Computed values

## NiMg<sub>2</sub>Ge [I4/mmm]
DFT (PBE) results
magnetization M: 0.00 μB/atom

## Sn<sub>3</sub>CoSe<sub>8</sub> [P-3m1]
r²SCAN+rVV10 results
magnetization M: 0.00 μB/atom

## K2Ba4W2O11 [P1]
r2SCAN meta-GGA results
theoretical density: 5.90 g/cc
atomisation energy per atom: 5.70 eV/atom

## Be2NbN3 [P6122]
r2SCAN meta-GGA results
formation energy per atom: -1.13 eV/atom

## AuAsO<sub>4</sub> [C2/c]
r2SCAN meta-GGA results
formation energy per atom: -0.81 eV/atom

## GdCoIr2B2 [P6222]
r2SCAN meta-GGA results
remark: the magnetic order is undecided
magnetization M: 1.04 μB/atom

## BeMoB [I4<sub>1</sub>md]
r2SCAN meta-GGA results
volume per atom: 9.3 Å3/atom

## CoF₂Na₅O₄ [P1̄]
r2SCAN meta-GGA results
maximum local moment m<sub>max</sub>: 2.86 μB
magnetization: 0.00 T
energy advantage of parallel spin alignment over the best alternative arrangement: -41 meV per magnetic atom

## FeNb<sub>2</sub>C [P6<sub>3</sub>/mmc]
DFT (PBE) results
volume per atom: 13.6 Å3/atom

## SrGeB<sub>2</sub>O<sub>6</sub> [P2<sub>1</sub>/c]
the Bethe-Salpeter equation (on r²SCAN's bands) results
BSE binding energy of the lowest singlet exciton: 1.291 eV
energy of the first bright exciton relative to the lowest singlet exciton: 86 meV
splitting between the lowest singlet and the first non-dark singlet: 8 meV
total oscillator strength per unit volume of the lowest-energy bright exciton: 0.14 per nm³
first bright exciton's oscillator strength in its most strongly absorbed polarisation: 0.4 per nm³
singlet–triplet exchange splitting of the lowest exciton: 166.2 meV

## Tl<sub>2</sub>MgLi [R-3m]
r2SCAN meta-GGA results
calculated bandgap energy: 0.00 eV

## Ni<sub>9</sub>BiTeS<sub>8</sub> [P4/mmm]
r2SCAN meta-GGA results
remark: the magnetic order is undecided
maximum local moment m<sub>max</sub>: 0.43 μB
magnetization: 0.00 T
absolute value of the spin polarization at E<sub>F</sub>: 0.0 %
energy advantage of parallel spin alignment over the best alternative arrangement: -4 meV per magnetic atom

## Rb2AgF4 [I4/mmm]
HSE06 hybrid DFT results
calculated bandgap energy: 0.13 eV

## PdTl<sub>2</sub>I<sub>4</sub>Br<sub>2</sub> [Pc]
r²SCAN+rVV10 results
formation energy per atom: -0.50 eV/atom

## titanium nitride iodide [P3m1]
r²SCAN+rVV10 results
calculated bandgap energy: 0.16 eV

## RbAuTeO6 [Imma]
r2SCAN meta-GGA results
magnetization M: 0.00 μB/atom

## ZnCu<sub>2</sub>Mn [P4/mmm]
r2SCAN meta-GGA results
formation energy per atom: -0.07 eV/atom

## double perovskite Sr2CoIrO6 [C2/m]
r2SCAN meta-GGA results
magnetization M: 0.60 μB/atom

## PdCdO<sub>2</sub> [Pmna]
r²SCANh results
formation energy per atom: -0.88 eV/atom

## TaBi<sub>2</sub>O<sub>4</sub>F<sub>3</sub> [Cm]
r²SCAN+D4 results
formation energy per atom: -2.46 eV/atom

## CaBa<sub>4</sub>O<sub>5</sub> [R-3m]
r²SCAN+rVV10 results
formation energy per atom: -2.86 eV/atom

## alpha-Zr<sub>2</sub>N<sub>2</sub>S
r²SCAN+rVV10 results
formation energy per atom: -2.03 eV/atom

## yttrium oxytungstate [P-42<sub>1</sub>m]
DFT (PBE) results
theoretical density: 6.24 g/cc
formation energy with respect to competing phases: 30 meV per atom
atomisation energy per atom: 6.97 eV/atom
experiment: Y2WO6 (P21/m): density = 6630 kg/m³

## CrSrSiO<sub>4</sub> [C2/c]
r²SCAN+U results
magnetization M: 0.00 μB/atom

## FeCoN<sub>2</sub> [I-42d]
r2SCAN meta-GGA results
volume per atom: 10.3 Å3/atom

## TlPt<sub>2</sub>La [P6<sub>3</sub>/mmc]
a learned potential results
relative energy ΔE of the most stable other search candidate vs. this crystal (both optimised with a machine-learned potential alone): -50 meV per atom

## Na<sub>4</sub>CO<sub>4</sub> [I-42m]
r2SCAN meta-GGA results
calculated bandgap energy: 2.91 eV

## AgLi<sub>3</sub>S<sub>2</sub> [R-3c]
DFT (PBE) results
magnetization M: 0.00 μB/atom

## CrRb<sub>2</sub>Br<sub>4</sub> [P2<sub>1</sub>/c]
r²SCAN+rVV10 results
volume per atom: 34.2 Å3/atom

## NpCsF<sub>6</sub> [R-3]
r2SCAN meta-GGA results
theoretical density: 5.23 g/cc
formation energy with respect to competing phases: -37 meV per atom
atomisation energy per atom: 4.84 eV/atom

## IrSbTe [Pca21]
DFT (PBE) results
theoretical density: 10.75 g/cc
formation energy with respect to competing phases: -77 meV per atom
atomisation energy per atom: 4.54 eV/atom
experiment: IrSbTe (pyrite type, P213): density = 11.2 g/cm³ (298 K, ordered, X-ray density)

## Y<sub>2</sub>H<sub>5</sub>Cl [P3m1]
r²SCAN+D4 results
theoretical density: 3.83 g/cc